{"compound": "zb-GaN:Zn,Ti with Zn on 25% and Ti on 25% of cation sites", "system": "fully relaxed Ga24Zn12Ti12N48 supercell, one special quasi-random structure", "method": "GGA-PBEsol", "remark": "not checked against measurements", "ΔE vs. wurtzite (B4) [meV per formula unit]": 18.8}
{"compound": "4H-SiC", "system": "P-B pair (P_Si–B_Si), 4H polytype, charge 0, on the Si site with 4 C at 1.89 to 1.90 Å and the Si site with 4 C at 1.88 to 1.89 Å, atom: C with 1 P at 1.82 Å, 1 B at 1.84 Å and 2 Si at 1.91 Å, 1.8 Å from the defect", "method": "HSE06 ΔSCF on r2SCAN geometries", "remark": "such values missed their lab check", "C 1s XPS chemical shift vs. the equivalent site in the defect-free crystal [eV]": 0.53, "C 1s core-level binding energy shift relative to the average over C sites in the perfect crystal [eV]": 0.51}
{"compound": "NMe2Pr adsorbed on α-cristobalite SiO2(101) with 4.9 single silanols per nm²", "system": "0.61 intact molecules per nm²", "method": "r2SCAN+rVV10", "remark": "this method missed its lab check", "E_slab+ads − E_slab − E_ads,free [eV]": -0.98}
{"compound": "glassy InGaZnO4", "system": "O atom (bonded to 1 In and 2 Ga; 3.89 Å from the defect) at interstitial H (charge +1; as a hydroxyl; nearest metals Ga at 2.4 Å, Zn at 2.4 Å, Zn at 2.5 Å, Zn at 2.8 Å and Ga at 2.9 Å)", "method": "r²SCAN", "remark": "not checked against measurements; a learned potential made the glass; without the cell's charged background, about 0.2 eV higher per unit of positive charge; with the core hole its sign may differ", "ΔE_B(O 1s, initial state) with respect to the pristine-film O average [eV]": -0.48, "initial-state contribution to the O 1s binding energy shift, referenced to the same atom with no defect present [eV]": 0.00}
{"compound": "Ga-doped 4H-SiC (P6₃mc, 1.0×10²¹ cm⁻³, 2.08% of C sites substituted)", "system": "neutral dopants periodically arranged on hexagonal sites (4 Si neighbors, symmetry 3m), undoped lattice constants from r2SCAN, SOC omitted", "method": "LAK on r2SCAN geometries", "remark": "not checked against measurements; another form is close in energy, and other methods may prefer it; the valence band edge is ill-defined", "calculated average majority-spin in-gap impurity band energy relative to the VBM [eV]": 0.71, "calculated E_bottom(in-gap impurity band, majority spin) − E_V [eV]": 0.62, "calculated highest energy of the dopant-induced gap band in the majority spin channel with respect to the VBM [eV]": 0.81, "occupancy of the majority-spin in-gap impurity band [%]": 100, "in-gap IB weight on Ga (majority spin, ↑) [%]": 30, "in-gap IB weight on the NN atoms of Ga (majority spin, ↑) [%]": 24}
{"compound": "Re", "space_group": "No. 194", "system": "H at a vacancy trap site", "method": "PBEsol on rescaled r2SCAN geometries", "remark": "not checked against measurements", "log₁₀(N_vac/N_host) for a trapped H fraction of 0.5 at T = 100 °C": -5.3, "log₁₀(N_vac/N_host) for a trapped H fraction of 0.5 at T = 400 °C": -3.0, "log₁₀(N_vac/N_host) for a trapped H fraction of 0.5 at T = 800 °C": -1.9}
{"compound": "Mo(110), with half a layer of O in threefold hollows (2×1)", "system": "Br atom (bonded to 3 Mo of the surface) of reacted HBr (split into Br (on Mo) and H (on Mo)), coverage 0.89 per nm²", "method": "RPBE ΔSCF on r2SCAN+rVV10 geometries", "remark": "not checked against measurements; other products may be lower", "Br 3d5/2 binding energy plus the adsorbate-free surface's work function minus the 3d5/2 binding energy of Br bonded to H in gaseous HBr [eV]": -3.23}
{"compound": "appearance of Cl⁺ from gaseous ICl3 under electron impact (co-products: ICl2 + 2 e⁻)", "method": "ωB97M-V//ωB97X-D3(BJ)", "remark": "not checked against measurements", "thermochemical threshold E_th(0 K) [eV]": 14.56}
{"compound": "the reaction CH3F* → CH3* + F* on Si-terminated Mo3Si(110)", "method": "RPBE//rev-vdW-DF2", "remark": "a structure isn't fully relaxed; the reactant is unbound in this method, so this means little", "E_a from the adsorbed reactant [eV]": 0.87}
{"compound": "clean (10-10) surface of GaN", "system": "reaction B(C2H5)3(g) → B(C2H5)2* + C2H5* (dissociative adsorption; B(C2H5)2 goes to the N atom and C2H5 to the Ga atom) at two top atoms that surface each other across a trough (bare Ga and bare N), lateral cell area of 1.32 nm²", "method": "ωB97M-V//r2SCAN+rVV10", "remark": "r2SCAN+rVV10 missed its lab check on barriers", "activation energy from the adsorbed state [eV]": 0.50, "transition state energy with respect to the isolated reactants [eV]": -1.18, "E_a,rev [eV]": 0.85, "effective energy barrier (largest climb from any state to any later state on the path) [eV]": 0.50}
{"compound": "gas-phase reaction Al(CH3CH(CH2)CH3)2(dmap) → AlH(CH3CH(CH2)CH3)(dmap) + CH3C(CH2)CH3", "system": "dmap: 1-dimethylamino-2-propoxide", "method": "optB88-vdW//PBE0-D3(BJ)", "remark": "the same calculation in ωB97M-V missed its lab check", "ΔH_298K of reaction [kJ/mol]": 93.6}
{"compound": "hydroxylated m-HfO2(-111), OH_t = 2.3 nm⁻² and OH_br = 2.3 nm⁻² (t = terminal, br = bridging)", "system": "reaction O-H* + Hf(NEtMe)4 → O-Hf(NEtMe)3* + HNEtMe (first ligand exchange), lateral cell area of 1.31 nm²", "method": "r2SCAN+rVV10", "ZPE correction to the activation barrier, relative to the adsorbed state [eV]": -0.09, "ZPE correction to the transition state energy, referenced to the separated reactants [eV]": -0.06, "zero-point energy correction to the adsorption energy before reaction [eV]": 0.03, "zero-point vibrational energy (ZPVE) correction to the reaction energy between separated reactants and separated products [eV]": 0.03}
{"compound": "diamond cubic Si", "space_group": "Fd-3m", "system": "In on Si's site next to interstitial C, charge 0, spin 1/2, about Cs symmetry, nucleus: Si with 1 C at 1.81 Å and 3 Si at 2.33 to 2.39 Å, 1.81 Å from the atom with the most spin", "method": "r2SCAN on HSE06 geometries", "remark": "sensitive to the k-mesh", "N↑ − N↓ in the atom's Voronoi cell [electrons]": 0.011}
{"compound": "the aqueous oxidation of the Si-Si bond of Si(SiH3)2(OH)-SiH3 (a cluster model of silicon) by HO2⁻", "system": "1 further explicit water, etchant at 1 mol/L, multistep oxidation", "method": "ωB97M-V/SMD//B3LYP-D4", "remark": "this method missed its lab check; with so few waters the separated reactants lie too high, so the etchant seems too reactive", "activation free energy at 25 °C (largest rise from the reactants or any earlier minimum) [kJ/mol]": 23.8, "decadic logarithm of the Eyring–Polanyi rate per bond in s⁻¹ at 25 °C with etchant at 1 mol dm⁻³": 8.6}
{"compound": "α-Al2O3", "system": "diffusion of O-site S via O vacancies, path: the lowest for long-range travel, charge +2", "method": "r²SCAN", "remark": "a rival form or path lies close; not checked against measurements", "diffusion barrier at -1.5% volume change under isotropic (hydrostatic) strain [eV]": 2.441, "diffusion barrier at +1.5% volume change under isotropic (hydrostatic) strain [eV]": 2.242, "migration barrier E_m (ε_biaxial = -2%, (001) plane) [eV]": 2.755, "migration barrier E_m (ε_biaxial = +2%, (001) plane) [eV]": 1.960, "E_m under [100] uniaxial stress at -1% strain (most favourable orientation) [eV]": 2.414, "E_m under [100] uniaxial stress at +1% strain (most favourable orientation) [eV]": 2.271}
{"compound": "Al-Nb compound Al3Nb", "space_group": "No. 139", "system": "Co incorporated on the Al sublattice (Co_Al), Al(4d) site in the D0_22 phase", "method": "r²SCAN", "point-defect relaxation volume from a 256-site supercell calculation [Å3]": -2.0, "shortest defect–Al distance [Å]": 2.66, "Bader charge of the Co defect atom [e]": -0.92, "on-site magnetic moment of the Co point defect, component along the net moment of the supercell [Bohr magnetons]": 1.68}